Simulation summary

1. ordered LiCl₀.₈Br₀.₂ (space group I4/mmm, tetragonal), neutral antisite Br on the Cl sublattice (site 1 of 2), 50-atom supercell: LDA computed largest gap near EF 5.734 eV, computed energy gap between occupied and unoccupied states 5.734 eV
2. ordered In₀.₅Ga₀.₂₅Al₀.₂₅N (space group Pm, monoclinic): HSE06@PBE computed largest gap near EF 1.831 eV, computed energy gap between occupied and unoccupied states 1.831 eV
3. MoSeTe (space group P6̄m2, hexagonal), Nb substituting for Mo (next to 6 Se), 1 out of 8: LDA (remark: doubtful) computed largest gap near EF 0.517 eV
4. Hg2ZnSe3 (space group C2): RPBE computed largest gap near EF 1.085 eV, computed energy gap between occupied and unoccupied states 1.085 eV
5. AlTaO₄ (aluminum tantalate) (space group C2/m, monoclinic): HSE06@PBE computed largest gap near EF 6.037 eV, computed energy gap between occupied and unoccupied states 6.037 eV
6. MoSSe, Cl substituting for Se in a sheet, 12.5% Cl doping: HSE06 (remark: doubtful) computed largest gap near EF 0.908 eV
7. MgSn₃O₄ (space group I4mm, tetragonal), neutral antisite Sn on the Mg sublattice, 32-atom supercell: rev-vdW-DF2 computed largest gap near EF 1.176 eV, computed energy gap between occupied and unoccupied states 1.176 eV
8. LaYAl2O6 (space group R32), Sn substituting for Al, 1 in 8: PBE computed largest gap near EF 3.040 eV, computed energy gap between occupied and unoccupied states 0.233 eV